First-principles data

TaIr<sub>2</sub>WO<sub>8</sub> (space group Cmm2)
functional: MS2
remark: doubtful: it includes the strain energy of another functional's geometry
formation energy: -1.63 eV per atom

Al<sub>2</sub>B<sub>3</sub>P<sub>5</sub> (space group R3m)
functional: PBEsol
formation energy: -0.21 eV per atom

LaCu4Al8 (space group I4/mmm)
functional: PBE
formation energy: -0.31 eV per atom

PtCoB<sub>2</sub> (space group Pmn2<sub>1</sub>)
functional: PBEsol
formation energy: -0.22 eV per atom

WMoSe4, sheet
functional: r2SCAN
remark: doubtful: it includes the strain energy of another functional's geometry
formation energy: -0.56 eV per atom

NaLaZr<sub>2</sub>O<sub>6</sub> (space group Cm)
functional: r2SCAN
remark: doubtful: it includes the strain energy of another functional's geometry
formation energy: -3.49 eV per atom

NbW2ReS8 (space group Pmm2)
functional: LDA
remark: doubtful: it includes the strain energy of another functional's geometry
formation energy: -1.06 eV per atom

GeSb<sub>2</sub>Te<sub>4</sub> (space group R3m)
functional: r²SCAN+rVV10
formation energy: -0.10 eV per atom
measured: GeSb2Te4 (layered tetradymite-like, R-3m): formation enthalpy = -79.14 kJ/mol (298 K, silver-saturated, extrapolated from 455-505 K, EMF of galvanic cells)

ReSSe (space group R3m)
functional: LDA
formation energy: -0.30 eV per atom

WMoB (space group P3m1)
functional: revTPSS
remark: doubtful: it includes the strain energy of another functional's geometry
formation energy: -0.17 eV per atom

ordered AlP<sub>0.25</sub>Sb<sub>0.75</sub> (space group Cm)
functional: r2SCAN
remark: doubtful: it includes the strain energy of another functional's geometry
formation energy: -0.33 eV per atom

LuBi2 (space group Cmce)
functional: PBEsol
formation energy: -0.48 eV per atom

Rb3MgMn2F9 (space group P63/mmc)
functional: PBE+U
formation energy: -3.19 eV per atom

Hf2TiS6 (space group P-3m1)
functional: PBE
remark: doubtful: it includes the strain energy of another functional's geometry
formation energy: -1.53 eV per atom

TaZrTi2N4 (space group C2/m)
functional: r²SCAN+D3(BJ)
remark: doubtful: it includes the strain energy of another functional's geometry
formation energy: -1.77 eV per atom

SnReS<sub>2</sub>Se<sub>2</sub> (space group P3m1)
functional: rev-vdW-DF2
formation energy: -0.14 eV per atom

Sb2POBr (space group P4/nmm)
functional: LDA
formation energy: -0.73 eV per atom

NaBaZrBiO<sub>6</sub> (space group F-43m)
functional: PBE
formation energy: -2.17 eV per atom

SiNbO<sub>4</sub> (space group R-3m)
functional: MACE-MPA-0 (machine-learned potential)
formation energy: -2.08 eV per atom

Mg<sub>6</sub>ZnS<sub>7</sub> (space group R-3m)
functional: PW91
formation energy: -1.48 eV per atom

AgCdO<sub>2</sub> (space group R-3m)
functional: SevenNet-l3i5 (machine-learned potential)
formation energy: -0.44 eV per atom

In<sub>2</sub>O<sub>3</sub> (space group C2/m)
functional: PBEsol
formation energy: -1.56 eV per atom
measured: In2O3 (Ia-3): formation enthalpy = -925.27 kJ/mol (298 K)

ordered W<sub>0.5</sub>Mo<sub>0.5</sub>Te<sub>2</sub> (space group P-3m1)
functional: PET-OMat-S (machine-learned potential)
remark: doubtful: it includes the strain energy of another functional's geometry
formation energy: -0.17 eV per atom

BaSnCl4 (space group R-3m)
functional: rev-vdW-DF2
formation energy: -1.96 eV per atom